DFT results

- monoclinic HfO2 (No. 14), (Al_{Hf}–Ba_{Hf}) defect complex, charge -3, atom: O with 1 Al at 1.78 Å, 1 Hf at 2.01 Å and 1 Ba at 2.43 Å, 1.8 Å from the defect: r2SCAN ΔSCF (remark: such values missed their lab check) O 1s core-level shift relative to the same site in the perfect crystal -1.56 eV, O 1s binding energy minus its site-averaged value in the defect-free lattice -1.80 eV, initial-state contribution to the O 1s core-level shift relative to the same site in the perfect crystal -1.73 eV, final-state relaxation contribution to the O 1s BE shift from the perfect-lattice value at the same site 0.17 eV
- m-phase HfO2(001) on an amorphous SiO2 layer, O atom (bonded to 2 Si at 1.62 to 1.66 Å with an angle of 118°; 5.2 Å from the defect's centre; 1.2 Å into the amorphous SiO2 from the interface) at an O vacancy (charge -1; spin moment 1 μB; 2.5 Å into the monoclinic HfO2 from the interface) in a stack: HSE06 ΔSCF (remark: atoms' shifts narrowly missed their lab check; one small model of the interface; the mean of any spin-split line; includes this model's interface dipole) O 1s XPS chemical shift from the mean line inside the monoclinic HfO2 layer of the defect-free stack 1.02 eV
- amorphous SiO2 film on amorphous InGaZnO4, O atom (bonded to 2 Ga at 1.85 to 1.86 Å and 1 Zn at 2.14 Å; 3.2 Å from the defect's centre; 3.5 Å into the amorphous InGaZnO4 from the interface) at an O vacancy with added S (charge 0; 0.7 Å into the amorphous InGaZnO4 from the interface) in a stack: HSE06 ΔSCF (remark: atoms' shifts narrowly missed their lab check; one small model of the interface) O 1s binding energy shift relative to the average inside the defect-free amorphous InGaZnO4 0.06 eV
- glassy Ga2O3, O atom (neighbours Ga at 1.85 Å (which has 5 O), Ga at 1.89 Å (4 O), Ga at 1.90 Å (5 O); 2.39 Å from the defect) at an O vacancy (charge +2; the missing O was bonded to 4 Ga; nearest metals Ga at 2.0 Å, Ga at 2.1 Å, Ga at 2.5 Å, Ga at 2.7 Å and Ga at 3.1 Å): HSE06 ΔSCF on r2SCAN geometries (remark: not checked against measurements; a learned potential made the glass; without the cell's charged background, about 0.2 eV higher per unit of positive charge) O 1s core-level binding energy shift relative to the O average in the defect-free film 0.38 eV
- (0001)-oriented wurtzite-phase ZnO, surface-hydroxylated to 5.6 bridging OH groups/nm², O atom (in C5H14NOSn; bonded to H and Sn, and to Zn of the surface; donating an H bond to O) of the adsorbed product of the step O-Sn(iPr)(NMe2)2* + H2O → O-Sn(iPr)(NMe2)(OH)* + HNMe2 (earlier: Sn(iPr)(NMe2)3 binds at O-H and loses NMe2 as HNMe2), areal coverage of 0.92 per square nanometer: r2SCAN ΔSCF on r2SCAN+rVV10 geometries (remark: not checked against measurements; the slab has an unscreened polarization field; the product may have lower forms) O 1s chemical shift referenced to the oxygen atom bonded to 2 H in the free H2O molecule -5.41 eV, initial-state O 1s chemical shift referenced to O bonded to 2 H atoms in the free H2O molecule -1.72 eV, O 1s final-state shift (screening part only) vs. O bonded to 2 H in H2O(g) -3.69 eV
- amorphous ternary oxide containing indium and gallium in a mole ratio of 1 to 2, O atom (neighbours Ga at 1.79 Å (which has 4 O), Ga at 1.97 Å (5 O), In at 2.11 Å (6 O)), undefected host, quenched structure no. 7: r2SCAN ΔSCF (remark: not checked against measurements; a learned potential made the glass) O 1s core-level binding energy shift relative to the O average in the defect-free film -0.67 eV
- alpha-quartz SiO2, (Hf_{Si}–V_{O}) defect complex, charge +2, atom: O with 3 Si at 1.77 to 1.84 Å, 1.8 Å from the defect: PBEsol ΔSCF on r2SCAN geometries (remark: such values missed their lab check; an unsure alignment) O 1s core-level shift relative to the perfect crystal 3.31 eV
- α-quartz GeO2 (No. 152), (F_{O}–V_{O}) defect complex, charge -1, atom: O with 2 Ge at 1.73 to 1.82 Å, 2.8 Å from the defect: PBEsol ΔSCF on r2SCAN geometries (remark: such values missed their lab check) O 1s core-level shift relative to the perfect crystal -1.23 eV